First-principles data

HfTa₂WC₄ [Cm] by r2SCAN+SOC (remark: doubtful: it includes the strain energy of another functional's geometry) -> E_f -0.63 eV atom⁻¹
Sc2CuGa2 [P4/mbm] by PET-OMat-S (machine-learned potential) (remark: without LO-TO splitting) -> top zone-centre optical mode 263 cm^-1